Computed values

HSE06 predicts that the complex formed by Hf substituting for Al and an Al vacancy defect (HfAl–VAl) in AlN (aluminum nitride) (charge 0, spin 1, about Cs symmetry, nucleus: Al with 4 N at 1.87 to 1.89 Å, 1.89 Å from the atom with the most spin, mean of 2 alike) has a quadrupole coupling eQVzz/h of ²⁷Al of 4.07 MHz, a field-gradient asymmetry η of 0.58, a net spin on the atom (in its Voronoi cell) of 0.003 electrons, a net s spin on the atom (in its PAW sphere) of -0.003 electrons, a net p spin on the atom (in its PAW sphere) of -0.005 electrons and a net d spin on the atom (in its PAW sphere) of 0.005 electrons.